Calculated properties

Formula  Symmetry  Method  Remark  Calculated band gap [eV]
NaSrP3O9  P-1  r²SCAN+rVV10  -  6.29
Ca3GaAs3  Pnma  HSE06  -  1.00
Cu3BS4  I-42m, No. 121  r²SCAN  -  0.00
TiV2  P-3m1, No. 164  r²SCAN  -  0.00
BaSi2O5  C2/c  HSE06  -  6.57
TlBi2F7  Cmmm  r²SCAN+rVV10  -  4.19
Pd5Au7  C2/m, No. 12  r²SCAN  -  0.00
DyGaO3  Pnma  GW (G0W0@r²SCAN)  4f levels left out  6.43